Computed values

Calculations on Sr2HfTiO6 in P4/mmm, no. 123 (-1% uniaxial strain along [100]) with PBE+U yield an electron band mass of 0.65 mₑ.
Calculations on Fe3SnSi in R3m, no. 160 (+2% biaxial strain in the (0001) plane) with PET-OMat-S (machine-learned potential) yield a mean atomic volume of 14.8 A^3/atom.
Calculations on Ge11Sn in P3m1 with GFN1-xTB (tight binding) yield a lowest zone-center optical phonon frequency (negative if imaginary) of 27.34 1/cm.
Calculations on HfNbGe2Si2 in C2, no. 5 (-1% uniaxial strain along [010]) with DFT-PBE yield a density of states within about 0.2 eV of the Fermi energy of 0.280 states/eV per atom, an elastic strain energy of 1.370 meV/atom and a uniaxial normal stress (compression negative) of -2.582 GPa.
With DFT-PBEsol, we obtain for HfSiSe in P4/nmm, no. 129 a lowest zone-center optical phonon frequency (negative if imaginary) of 90.74 1/cm.
Calculations on a sheet of MnBr2 with DFT (LDA) (remark: not the ground state) yield an ionization energy of 5.74 eV.
With DFT-PBE, we obtain for Co3NiSi8 in I4/mmm, no. 139 (-1% biaxial strain in the (001) plane) a (001) out-of-plane strain of 1.259 %.
With PET-OMat-S+D3(BJ) (machine-learned potential), we obtain for Sc2AlN3 in I4/mmm, no. 139 (-2.4% biaxial strain in the (110) plane) a mean atomic volume of 10.0 A^3/atom.
With PET-OMat-S (machine-learned potential), we obtain for CaVAsBr in Pmm2, no. 25 a lowest zone-center optical phonon frequency (negative if imaginary) of 64.52 1/cm.
Calculations on a 2D slab of Bi2Te2Se (+3% biaxial strain in its plane) with WC (remark: doubtful) yield an electron affinity χ of 5.70 eV.
With DFT (LDA), we obtain for Cd2SeTe in P-4m2, no. 115 a mean atomic volume of 30.5 A^3/atom.
Calculations on GeScSbTe4 in I-4m2 with DFT-PBE yield a mean atomic volume of 31.2 A^3/atom.